Relaxed structures from a DFT study of Re on B's site in Al7BN8 (Cm)

They can include metastable forms and reference structures, such as a clean host or a free molecule. Learned potentials proposed many of the starting structures, and made any amorphous part.

A periodic cell (Al105B14N120Re, charge -4, atomic moments summing to 1.6 μB), relaxed in r2SCAN with forces of up to 0.10 eV/Å left:
240
Lattice="9.7746 -9.1373 5.2844 -9.7746 -9.1373 -5.2844 4.8652 -9.1373 -10.5552" pbc="T T T"
N -1.716 -20.132 -13.36
N -1.716 -16.417 -13.359
Al -4.842 -16.716 -13.16
Al 0.027 -22.85 -13.123
Al 0.027 -13.699 -13.123
N 0.851 -21.353 -12.286
N 0.492 -18.275 -12.302
N -4.249 -15.206 -12.283
N 0.851 -15.196 -12.286
Al -2.397 -15.159 -12.241
Re -2.143 -18.275 -12.088
N 3.007 -21.332 -10.687
N 3.007 -15.217 -10.687
N -1.923 -12.155 -10.682
N 3.116 -24.363 -10.557
N 3.12 -18.274 -10.553
Al -4.885 -15.232 -10.557
Al -0.028 -12.183 -10.565
N 3.116 -12.185 -10.557
Al 0.106 -21.316 -10.541
N -1.759 -15.167 -10.513
Al 0.106 -15.233 -10.541
Al -0.197 -18.274 -10.421
N 5.477 -25.902 -9.667
Al 2.477 -22.868 -9.659
N 0.665 -19.821 -9.672
Al 2.481 -19.772 -9.656
Al -2.346 -16.805 -9.675
Al 2.481 -16.777 -9.656
N 0.665 -16.727 -9.672
N 5.494 -16.734 -9.65
Al 2.478 -13.68 -9.659
N 0.598 -10.681 -9.65
Al 2.477 -10.699 -9.663
N 5.477 -10.648 -9.667
N 5.487 -22.824 -9.643
N 5.493 -19.815 -9.65
N -4.289 -16.703 -9.628
N -4.298 -13.706 -9.645
Al -2.411 -13.714 -9.62
N 0.607 -13.665 -9.65
N 5.488 -13.726 -9.643
N -1.36 -18.274 -8.889
Al -0.119 -19.729 -7.96
Al -0.12 -16.82 -7.96
Al 4.936 -22.841 -7.862
Al 4.943 -19.78 -7.87
Al 4.943 -16.769 -7.871
Al -4.841 -13.662 -7.869
Al 0.041 -13.729 -7.873
Al 4.937 -13.708 -7.862
Al -4.83 -10.657 -7.878
Al 4.932 -10.696 -7.875
Al 0.082 -10.646 -7.864
N 3.02 -22.951 -7.816
N 7.891 -22.623 -7.775
N 7.918 -19.894 -7.813
N 3.049 -19.668 -7.818
N 3.049 -16.881 -7.818
N 7.919 -16.655 -7.813
N 7.891 -13.926 -7.775
N -1.862 -13.704 -7.799
N 3.021 -13.597 -7.816
N -6.746 -10.778 -7.845
N 3.011 -10.814 -7.826
N -1.843 -10.505 -7.804
N 3.011 -7.46 -7.826
N -1.98 -16.341 -7.679
N 5.457 -9.137 -7.057
N 0.609 -21.285 -7.038
Al 2.442 -21.289 -7.018
N 5.69 -21.302 -7.025
B 7.335 -21.307 -7.012
N 10.415 -21.313 -7
N 0.837 -18.274 -7.041
B 2.413 -18.274 -7.029
N 5.54 -18.274 -7
Al 7.378 -18.274 -6.987
N 10.579 -18.275 -7.024
N 0.609 -15.264 -7.038
Al 2.443 -15.259 -7.018
B -2.476 -15.154 -6.968
N 5.691 -15.247 -7.025
B 7.336 -15.242 -7.012
N 10.416 -15.237 -7
N -4.143 -15.15 -6.985
Al 7.378 -12.252 -6.957
B -7.326 -12.208 -7.04
N -4.243 -12.152 -7.004
N 0.813 -12.188 -7.027
B 2.439 -12.186 -7.019
N 5.526 -12.206 -6.999
Al -2.398 -12.129 -6.974
N -4.063 -9.137 -7.034
B -2.411 -9.137 -7.021
N 0.693 -9.137 -7.007
Al 2.555 -9.137 -6.979
N -6.806 -12.209 -5.506
N 2.978 -18.274 -5.405
N 12.737 -18.275 -5.406
N 7.851 -15.257 -5.398
N 2.978 -12.184 -5.418
N -1.86 -9.137 -5.416
N 2.978 -6.089 -5.418
N 3.116 -21.31 -5.291
Al 4.995 -21.309 -5.274
Al 0.111 -18.274 -5.32
Al 4.866 -18.274 -5.289
N 8.011 -18.274 -5.259
Al 9.887 -18.275 -5.265
N -1.936 -15.164 -5.336
Al -0.04 -15.231 -5.321
N 3.116 -15.238 -5.291
Al 4.995 -15.24 -5.275
Al 9.747 -15.229 -5.28
Al -4.907 -12.161 -5.288
N -1.747 -12.164 -5.25
Al 0.129 -12.184 -5.271
Al 4.89 -12.179 -5.273
N -6.635 -9.137 -5.287
Al -4.747 -9.137 -5.268
Al 0.035 -9.137 -5.29
Al 5.094 -9.136 -5.259
N -1.747 -6.11 -5.25
Al 0.129 -6.091 -5.271
N 8.015 -12.244 -5.228
N 3.138 -9.137 -5.239
Al -7.278 -10.681 -4.452
Al -7.278 -7.594 -4.451
N 0.592 -19.819 -4.387
Al 2.47 -19.825 -4.399
N 5.493 -19.766 -4.367
Al 7.375 -19.761 -4.364
Al -2.391 -16.784 -4.432
N 5.493 -16.783 -4.367
Al 7.375 -16.787 -4.363
N 0.592 -16.729 -4.386
Al 2.47 -16.723 -4.399
N 10.372 -16.731 -4.366
Al 12.252 -16.713 -4.378
N 0.611 -13.736 -4.388
Al 2.487 -13.74 -4.407
N 5.477 -13.705 -4.362
N 10.381 -13.747 -4.366
N -4.216 -10.675 -4.404
Al -2.363 -10.669 -4.376
N 0.624 -10.64 -4.36
Al 2.523 -10.625 -4.362
Al 7.428 -10.605 -4.391
N -4.217 -7.599 -4.404
Al -2.363 -7.605 -4.376
N 0.625 -7.634 -4.36
Al 2.524 -7.648 -4.362
N 0.61 -4.538 -4.387
Al 2.487 -4.533 -4.407
N -4.304 -13.651 -4.344
Al 7.364 -13.697 -4.336
Al -2.412 -13.639 -4.345
N 5.486 -10.708 -4.344
N -1.856 -16.885 -2.553
Al 0.06 -16.766 -2.612
Al 4.944 -16.753 -2.593
Al 9.856 -16.765 -2.58
N 3.028 -16.633 -2.561
N 3.018 -13.834 -2.564
Al 0.079 -13.69 -2.61
Al 4.934 -13.749 -2.585
Al 9.815 -13.682 -2.589
Al -4.776 -10.73 -2.625
Al 0.067 -10.661 -2.585
Al 5.01 -10.677 -2.571
Al 0.067 -7.613 -2.585
Al 5.011 -7.596 -2.571
Al -4.777 -7.544 -2.625
Al 0.079 -4.584 -2.609
N 3.018 -4.439 -2.564
N 7.932 -16.906 -2.519
N 7.912 -13.707 -2.515
N -1.832 -13.572 -2.521
N -1.857 -10.761 -2.518
N 3.055 -10.536 -2.515
N 3.055 -7.737 -2.515
N -1.857 -7.513 -2.518
N -1.832 -4.702 -2.521
N 7.795 -11.07 -2.395
Al 7.449 -9.137 -1.911
N 0.805 -15.227 -1.769
B 2.448 -15.203 -1.756
N 0.805 -3.047 -1.769
N 0.654 -18.275 -1.736
Al 2.497 -18.274 -1.733
N 5.532 -15.259 -1.72
Al 7.376 -15.283 -1.69
Al -2.384 -15.23 -1.731
N 10.588 -15.224 -1.743
B 12.214 -15.225 -1.734
N 5.632 -12.261 -1.701
B 7.298 -12.256 -1.684
B -2.419 -12.203 -1.702
N 0.669 -12.18 -1.737
Al 2.516 -12.182 -1.718
Al -2.486 -9.137 -1.684
N 0.837 -9.137 -1.748
B 2.481 -9.137 -1.733
N 5.572 -9.137 -1.748
B -2.419 -6.071 -1.702
N 0.669 -6.094 -1.736
Al 2.516 -6.091 -1.718
Al -2.384 -3.044 -1.731
N 2.968 -15.203 -0.222
N 7.838 -12.248 -0.052
N 3.002 -9.137 -0.134
N 8.013 -9.137 -0.061
Al 0.001 -18.275 -0.011
Al 4.867 -15.25 -0.004
Al 0.126 -15.221 -0.006
Al 0.022 -12.185 -0.013
N 3.117 -12.19 0.025
Al 4.993 -12.209 0.037
Al 9.734 -12.18 -0.036
Al 0.123 -9.137 -0.001
Al 4.913 -9.138 -0.041
Al 0.022 -6.09 -0.013
N 3.117 -6.084 0.025
Al 4.993 -6.065 0.037
Al 0.126 -3.054 -0.006
N 5.471 -13.761 0.94
Al 7.363 -13.772 0.94
Al 2.504 -13.689 0.922
Al 2.509 -10.683 0.901
N 5.497 -10.64 0.903
Al 7.384 -10.627 0.853
Al 2.51 -7.591 0.901
N 5.496 -7.635 0.902
Al 2.505 -4.585 0.922
Al 4.967 -10.668 2.681
Al 9.835 -10.646 2.672
N 7.919 -10.526 2.732
Al 4.968 -7.607 2.681
B 7.344 -9.137 3.534

A periodic cell (Al105B14N120Re, charge -3, atomic moments summing to 0.7 μB), relaxed in r2SCAN:
240
Lattice="9.7746 -9.1373 5.2844 -9.7746 -9.1373 -5.2844 4.8652 -9.1373 -10.5552" pbc="T T T"
N -1.725 -20.154 -13.305
N -1.725 -16.396 -13.305
Al -4.833 -16.722 -13.157
Al 0.035 -22.861 -13.126
Al 0.035 -13.688 -13.126
N 0.852 -21.362 -12.283
Re -2.022 -18.275 -12.315
N 0.522 -18.275 -12.33
N -4.251 -15.201 -12.283
N 0.852 -15.187 -12.283
Al -2.409 -15.104 -12.237
N 3 -21.33 -10.683
N 3 -15.219 -10.684
N -1.921 -12.154 -10.681
N 3.118 -24.364 -10.553
N 3.115 -18.274 -10.559
Al -4.886 -15.23 -10.561
Al -0.023 -12.177 -10.563
N 3.118 -12.185 -10.553
Al 0.108 -21.319 -10.543
Al -0.233 -18.274 -10.477
N -1.768 -15.18 -10.51
Al 0.108 -15.23 -10.543
N 5.481 -25.9 -9.662
Al 2.477 -22.87 -9.658
N 0.638 -19.807 -9.678
Al 2.467 -19.767 -9.665
N 5.492 -19.813 -9.65
Al 2.467 -16.782 -9.665
N 0.638 -16.742 -9.678
N 5.492 -16.736 -9.65
Al 2.477 -13.678 -9.658
Al 2.482 -10.697 -9.659
N 5.481 -10.65 -9.662
N 5.487 -22.819 -9.642
N -4.265 -16.718 -9.644
Al -2.363 -16.707 -9.557
N -4.291 -13.712 -9.644
Al -2.404 -13.702 -9.617
N 0.603 -13.665 -9.649
N 5.488 -13.73 -9.642
N 0.602 -10.679 -9.646
N -1.494 -18.275 -9.034
Al 4.932 -22.838 -7.865
Al -0.07 -19.762 -7.942
Al 4.937 -19.777 -7.873
Al -0.07 -16.787 -7.942
Al 4.938 -16.772 -7.873
Al -4.834 -13.667 -7.867
Al 0.051 -13.72 -7.868
Al 4.932 -13.712 -7.865
Al -4.828 -10.658 -7.874
Al 4.942 -10.691 -7.872
Al 0.079 -10.645 -7.863
N 3.02 -22.954 -7.815
N 7.895 -22.607 -7.778
N 7.917 -19.89 -7.814
N 3.036 -19.666 -7.822
N 3.036 -16.883 -7.822
N 7.917 -16.659 -7.814
N 7.895 -13.943 -7.778
N -1.854 -13.713 -7.794
N 3.02 -13.594 -7.815
N -6.743 -10.779 -7.835
N 3.017 -10.812 -7.82
N -1.844 -10.507 -7.801
N 3.017 -7.463 -7.82
N -1.94 -16.348 -7.669
N 5.515 -9.137 -7.064
N 0.622 -21.297 -7.029
Al 2.455 -21.296 -7.012
N 5.689 -21.299 -7.026
B 7.336 -21.291 -7.018
N 10.419 -21.307 -6.998
N 0.814 -18.274 -7.049
B 2.415 -18.274 -7.034
N 5.535 -18.275 -7
Al 7.374 -18.275 -6.986
N 10.583 -18.275 -7.022
N 0.623 -15.253 -7.028
Al 2.456 -15.253 -7.012
N 5.689 -15.251 -7.026
B 7.336 -15.258 -7.018
N -4.125 -15.165 -6.994
B -2.454 -15.155 -6.952
N 10.419 -15.243 -6.998
Al 7.365 -12.309 -6.953
B -7.323 -12.205 -7.032
N -4.238 -12.157 -7.005
N 0.817 -12.183 -7.023
B 2.443 -12.182 -7.017
N 5.524 -12.212 -6.998
Al -2.395 -12.131 -6.973
N -4.065 -9.137 -7.027
B -2.416 -9.137 -7.015
N 0.687 -9.137 -7.003
Al 2.544 -9.138 -6.986
N -6.8 -12.211 -5.486
N 2.97 -18.274 -5.411
N 12.742 -18.275 -5.404
N 7.853 -15.258 -5.397
N 2.982 -12.181 -5.411
N -1.871 -9.137 -5.411
N 2.982 -6.092 -5.411
N 3.121 -21.313 -5.286
Al 4.999 -21.31 -5.271
Al 0.109 -18.274 -5.312
Al 4.864 -18.274 -5.289
N 8.013 -18.274 -5.259
Al 9.889 -18.274 -5.264
N -1.928 -15.166 -5.339
Al -0.03 -15.227 -5.31
N 3.122 -15.236 -5.285
Al 5 -15.239 -5.272
Al 9.751 -15.235 -5.279
Al -4.901 -12.17 -5.291
Al 0.129 -12.182 -5.268
Al 4.889 -12.181 -5.276
N -6.636 -9.138 -5.268
Al -4.749 -9.138 -5.258
Al 0.024 -9.138 -5.289
Al 5.062 -9.137 -5.279
Al 0.129 -6.093 -5.268
N -1.746 -12.166 -5.249
N 8.006 -12.232 -5.225
N 3.141 -9.137 -5.247
N -1.746 -6.108 -5.249
N 0.595 -19.82 -4.384
Al 2.475 -19.826 -4.393
N 5.493 -19.765 -4.365
Al 7.375 -19.758 -4.361
Al -2.386 -16.788 -4.428
N 5.493 -16.784 -4.365
Al 7.375 -16.791 -4.36
N 0.596 -16.729 -4.384
Al 2.475 -16.723 -4.393
N 10.376 -16.733 -4.361
Al 12.256 -16.715 -4.374
N 0.615 -13.732 -4.381
Al 2.491 -13.739 -4.398
N 5.484 -13.7 -4.36
N 10.377 -13.746 -4.364
Al -7.278 -10.685 -4.43
N -4.227 -10.685 -4.401
Al -2.369 -10.673 -4.373
N 5.51 -10.694 -4.36
N 0.622 -10.637 -4.361
Al 2.512 -10.626 -4.368
Al -7.278 -7.591 -4.43
N -4.227 -7.59 -4.401
Al -2.369 -7.601 -4.373
N 0.622 -7.638 -4.361
Al 2.512 -7.648 -4.368
N 0.615 -4.542 -4.382
Al 2.491 -4.534 -4.399
N -4.299 -13.659 -4.347
Al 7.37 -13.71 -4.332
Al -2.407 -13.641 -4.342
Al 7.411 -10.705 -4.273
N -1.85 -16.886 -2.552
Al 0.065 -16.767 -2.606
Al 4.947 -16.753 -2.589
Al 9.854 -16.767 -2.578
N 3.031 -16.633 -2.551
N 3.026 -13.834 -2.556
Al 0.082 -13.691 -2.603
Al 4.941 -13.744 -2.582
Al 9.825 -13.692 -2.585
Al -4.765 -10.742 -2.618
Al 0.067 -10.663 -2.585
Al 4.997 -10.67 -2.578
Al 0.067 -7.612 -2.585
Al 4.997 -7.604 -2.578
Al -4.765 -7.533 -2.618
Al 0.081 -4.585 -2.604
N 3.025 -4.44 -2.557
N 7.93 -16.905 -2.516
N 7.92 -13.699 -2.51
N -1.829 -13.576 -2.518
N -1.853 -10.768 -2.519
N 3.057 -10.538 -2.526
N 3.057 -7.736 -2.526
N -1.853 -7.506 -2.519
N -1.83 -4.698 -2.518
N 7.834 -11.063 -2.385
Al 7.458 -9.137 -1.923
N 0.812 -15.227 -1.763
N 5.581 -9.137 -1.758
N 0.812 -3.048 -1.764
N 0.658 -18.275 -1.731
Al 2.5 -18.275 -1.72
N 5.537 -15.254 -1.721
Al 7.38 -15.281 -1.688
Al -2.381 -15.235 -1.728
B 2.452 -15.207 -1.747
N 10.592 -15.228 -1.739
B 12.217 -15.229 -1.733
B 7.32 -12.257 -1.668
B -2.416 -12.209 -1.701
N 0.67 -12.179 -1.734
Al 2.515 -12.182 -1.718
N 5.649 -12.246 -1.709
Al -2.473 -9.137 -1.698
N 0.838 -9.137 -1.749
B 2.479 -9.137 -1.733
B -2.417 -6.066 -1.701
N 0.67 -6.096 -1.734
Al 2.515 -6.092 -1.719
Al -2.38 -3.04 -1.728
N 2.974 -15.202 -0.202
N 7.846 -12.245 -0.054
N 3.007 -9.138 -0.144
N 8.013 -9.137 -0.07
Al 0.006 -18.275 -0.006
Al 0.128 -15.22 -0.002
Al 4.873 -15.242 -0.007
Al 0.018 -12.181 -0.012
N 3.122 -12.184 0.021
Al 4.998 -12.203 0.032
Al 9.744 -12.185 -0.026
Al 0.12 -9.138 -0.003
Al 4.92 -9.138 -0.045
Al 0.018 -6.094 -0.012
N 3.122 -6.091 0.021
Al 4.999 -6.073 0.032
Al 0.128 -3.055 -0.002
N 5.475 -13.753 0.937
Al 7.367 -13.77 0.942
Al 2.503 -13.678 0.918
Al 2.509 -10.679 0.898
N 5.501 -10.638 0.901
Al 7.388 -10.624 0.856
Al 2.509 -7.596 0.898
N 5.501 -7.638 0.901
Al 2.503 -4.597 0.918
Al 4.969 -10.664 2.681
Al 9.84 -10.646 2.678
N 7.924 -10.526 2.732
Al 4.969 -7.611 2.681
B 7.348 -9.137 3.535

A periodic cell (Al105B14N120Re, charge -1, atomic moments summing to 0.8 μB), relaxed in r2SCAN:
240
Lattice="9.7746 -9.1373 5.2844 -9.7746 -9.1373 -5.2844 4.8652 -9.1373 -10.5552" pbc="T T T"
N -1.71 -20.164 -13.354
N -1.718 -16.428 -13.308
Al 0.049 -22.869 -13.128
Al -4.825 -16.741 -13.135
Al 0.045 -13.687 -13.125
N 0.847 -21.356 -12.276
Re -1.998 -18.332 -12.341
N 0.519 -18.286 -12.286
N -4.245 -15.215 -12.272
N 0.845 -15.202 -12.275
Al -2.409 -15.115 -12.254
N 2.983 -21.329 -10.671
N 2.985 -15.223 -10.672
N -1.914 -12.17 -10.671
Al -4.906 -15.228 -10.56
Al -0.017 -12.179 -10.553
N 3.122 -24.363 -10.532
Al 0.108 -21.313 -10.537
Al -0.027 -18.269 -10.468
N 3.094 -18.276 -10.546
N -1.77 -15.219 -10.52
Al 0.11 -15.232 -10.533
N 3.119 -12.19 -10.535
Al 4.87 -9.139 -10.546
N -1.853 -18.257 -10.182
N 5.483 -25.91 -9.641
Al 2.479 -22.875 -9.642
N 5.492 -22.822 -9.632
N 0.626 -19.795 -9.621
Al 2.49 -19.777 -9.641
N 5.475 -19.82 -9.634
N 0.631 -16.75 -9.62
Al 2.492 -16.774 -9.642
N -4.309 -16.709 -9.615
N 5.475 -16.734 -9.635
N -4.28 -13.728 -9.642
Al -2.398 -13.719 -9.633
N 0.6 -13.678 -9.635
Al 2.479 -13.677 -9.643
N 5.493 -13.731 -9.634
N 0.606 -10.684 -9.636
Al 2.485 -10.698 -9.642
N 5.478 -10.649 -9.647
Al -2.431 -16.659 -9.535
Al 4.94 -22.85 -7.856
Al 4.942 -19.784 -7.852
Al 4.943 -16.77 -7.852
Al 0.057 -16.728 -7.851
Al -4.816 -13.698 -7.864
Al 0.065 -13.714 -7.854
Al 4.936 -13.707 -7.86
Al -4.814 -10.669 -7.866
Al 4.943 -10.682 -7.857
Al 0.078 -10.646 -7.856
N 3.026 -22.963 -7.803
N 7.904 -22.621 -7.779
N 7.911 -19.901 -7.799
Al 0.061 -19.82 -7.85
Al 9.826 -19.805 -7.847
N 3.028 -19.671 -7.797
N 3.029 -16.881 -7.797
N 7.912 -16.654 -7.798
Al 9.827 -16.75 -7.847
N 7.908 -13.942 -7.784
N -1.848 -13.818 -7.792
N 3.026 -13.591 -7.804
N -6.731 -10.784 -7.824
N 3.017 -10.811 -7.801
N -1.841 -10.531 -7.801
N 3.022 -7.47 -7.799
N -1.862 -16.565 -7.716
N 0.652 -21.328 -6.983
Al 2.492 -21.322 -6.981
N 5.69 -21.311 -7.016
B 7.338 -21.303 -7.015
N 10.421 -21.313 -6.985
N 0.803 -18.274 -7.015
B 2.443 -18.274 -7.002
N 5.533 -18.277 -6.988
Al 7.373 -18.278 -6.972
N 10.586 -18.277 -7.005
B 7.34 -15.254 -7.018
N -4.076 -15.223 -7.001
B -2.429 -15.234 -6.965
N 0.652 -15.222 -6.982
Al 2.492 -15.231 -6.98
N 5.691 -15.243 -7.016
N 10.423 -15.241 -6.984
Al 7.36 -12.323 -6.987
B -7.309 -12.212 -7.016
N -4.224 -12.184 -7.008
Al -2.383 -12.177 -6.981
N 0.814 -12.183 -7.013
B 2.443 -12.174 -7.005
N 5.528 -12.205 -6.991
N -4.055 -9.136 -7.027
B -2.42 -9.137 -7.007
N 0.679 -9.138 -6.998
Al 2.53 -9.14 -6.978
N 5.531 -9.149 -7.001
N -6.791 -12.215 -5.494
N 2.971 -18.274 -5.404
N 12.743 -18.276 -5.386
N -1.914 -15.214 -5.364
N 7.861 -15.239 -5.388
N 2.97 -12.181 -5.4
N -1.869 -9.136 -5.42
N 2.968 -6.095 -5.401
N 3.133 -21.321 -5.258
Al 5.012 -21.318 -5.257
Al 0.12 -18.275 -5.253
Al 4.872 -18.275 -5.274
Al -0.013 -15.223 -5.267
N 3.135 -15.228 -5.258
Al 5.013 -15.232 -5.257
Al 9.758 -15.234 -5.268
Al -4.891 -12.175 -5.293
N -1.738 -12.189 -5.258
Al 0.134 -12.187 -5.255
Al 4.869 -12.183 -5.276
N -6.622 -9.141 -5.277
Al -4.741 -9.139 -5.264
Al 0.02 -9.138 -5.284
Al 0.132 -6.091 -5.257
N 8.017 -18.273 -5.248
Al 9.893 -18.275 -5.249
N 7.998 -12.179 -5.25
N 3.111 -9.138 -5.231
Al 5 -9.136 -5.235
Al -7.286 -10.681 -4.457
N 0.608 -19.825 -4.359
Al 2.491 -19.83 -4.372
N 5.498 -19.77 -4.358
Al 7.379 -19.762 -4.358
Al -2.393 -16.78 -4.355
N 5.498 -16.779 -4.359
Al 7.379 -16.785 -4.358
N 0.609 -16.726 -4.357
Al 2.492 -16.718 -4.37
N 10.382 -16.729 -4.352
Al 12.262 -16.717 -4.355
N -4.288 -13.672 -4.353
Al -2.399 -13.661 -4.354
N 0.618 -13.73 -4.355
Al 2.496 -13.735 -4.373
N 5.495 -13.683 -4.357
Al 7.377 -13.686 -4.353
N 10.371 -13.731 -4.354
N -4.207 -10.685 -4.41
Al -2.352 -10.683 -4.39
Al 2.488 -10.63 -4.356
Al -7.276 -7.611 -4.427
N -4.215 -7.593 -4.402
Al -2.358 -7.593 -4.388
Al 2.488 -7.646 -4.356
N 0.616 -4.546 -4.358
Al 2.494 -4.541 -4.377
N 5.468 -10.701 -4.33
Al 7.344 -10.735 -4.251
N 0.605 -10.639 -4.349
N 0.605 -7.638 -4.349
Al 0.079 -16.764 -2.576
Al 9.852 -16.767 -2.572
Al 4.961 -16.742 -2.581
Al 0.077 -13.694 -2.58
Al 4.959 -13.715 -2.578
Al 9.84 -13.699 -2.572
Al -4.749 -10.748 -2.647
Al 0.06 -10.668 -2.572
Al 4.939 -10.652 -2.558
Al 0.058 -7.612 -2.573
Al 4.939 -7.622 -2.558
Al -4.758 -7.544 -2.634
Al 0.074 -4.586 -2.584
N -1.839 -16.88 -2.514
N 7.934 -16.879 -2.517
N 3.045 -16.627 -2.536
N 3.041 -13.814 -2.537
N -1.836 -13.584 -2.517
N 7.926 -13.59 -2.511
N -1.862 -10.775 -2.521
N 3.028 -10.533 -2.508
N 3.027 -7.746 -2.509
N -1.865 -7.507 -2.52
N -1.838 -4.695 -2.519
N 3.039 -4.465 -2.543
N 7.915 -10.836 -2.437
N 0.666 -18.277 -1.713
Al 2.51 -18.274 -1.72
Al -2.377 -15.232 -1.701
N 0.821 -15.224 -1.742
B 2.465 -15.208 -1.723
N 5.55 -15.228 -1.721
Al 7.391 -15.233 -1.698
N 10.588 -15.23 -1.73
B 12.22 -15.24 -1.719
B -2.422 -12.211 -1.703
N 0.656 -12.18 -1.714
Al 2.498 -12.181 -1.701
N 5.7 -12.188 -1.718
B 7.344 -12.176 -1.683
Al -2.448 -9.143 -1.707
N 0.816 -9.139 -1.732
B 2.448 -9.138 -1.713
N 5.541 -9.137 -1.707
Al 7.383 -9.133 -1.689
B -2.425 -6.071 -1.702
N 0.655 -6.098 -1.717
Al 2.497 -6.096 -1.704
N 0.819 -3.056 -1.748
Al -2.379 -3.047 -1.704
N 2.983 -15.207 -0.19
N 7.86 -12.197 -0.085
N 2.981 -9.139 -0.117
Al 0.134 -15.227 0.02
Al 4.883 -15.24 -0.006
N 8.034 -15.225 0.026
Al 0.008 -12.189 0.006
N 3.132 -12.18 0.027
Al 5.009 -12.188 0.033
Al 9.761 -12.19 0.015
Al 0.114 -9.14 0.016
Al 4.881 -9.139 0.01
N 8.017 -9.137 0.041
Al 0.009 -6.09 0.004
N 3.132 -6.099 0.025
Al 5.009 -6.089 0.033
Al 0.129 -3.055 0.013
Al 7.375 -13.752 0.929
Al 2.506 -13.68 0.916
N 5.486 -13.742 0.933
Al 2.494 -10.688 0.916
N 5.5 -10.637 0.93
Al 7.382 -10.631 0.928
Al 2.494 -7.59 0.916
N 5.499 -7.64 0.93
Al 2.507 -4.598 0.91
Al 9.853 -10.652 2.707
N 7.934 -10.536 2.769
B 7.352 -9.139 3.573
